Simulation summary

Task: estimate the r2SCAN+rVV10 result for the reaction O-HfCl3* + OH → O-HfCl2(OH)* + Cl (ligand's substitution by a radical; following O-H* + HfCl4 → O-HfCl3* + HCl; the grafted Hf is bonded to one O and one OH of the surface) on α-cristobalite SiO₂(101) surface with a single-silanol density of 4.9 nm⁻² (1.63 nm² cell) (remark: not checked against measurements; a lower path may exist; an electron probably moves on adsorption; the saddle may be that of another motion; the surface has already gained unpaired spins).
Answer: E_a from the adsorbed state 0.60 eV and overall barrier height, largest energy difference between any state and a later, higher one, counting desorption 0.96 eV